First-principles data

Pb2HfSnO6 (I4mm), on the lattice of Pb2HfTiO6 by DFT-r2SCAN → hole mass (harmonic mean over directions) 0.601 m_e
anatase HfO2 (I41/amd) by DFT-PBE → lowest optical phonon at the zone centre (negative if imaginary) 114.0 cm⁻¹, mean electronic relative permittivity 4.080 [observed: HfO2 (phase not stated): electronic permittivity 4 (from refractive index squared)]
Cu2In2Se3S (C2, #5), +0.8% uniaxial strain along [010] by DFT-PBE → energy relative to the unstrained cell 0.074 meV/atom
Al (Fm-3m) by DFT-PBEsol → density of states at the Fermi level 0.397 states/eV per atom, mean Fermi velocity 15.09 10⁵ m/s, shear modulus (Hill average) 40.16 GPa, Young's modulus (Hill average) 105.0 GPa, elastic constant C11 137.1 GPa, elastic constant C12 67.69 GPa [observed: shear modulus 26 GPa (bulk), Young's modulus 69 GPa (wire), C11 108 GPa (fcc, single crystal, 298 K), C12 61.3 GPa (fcc)]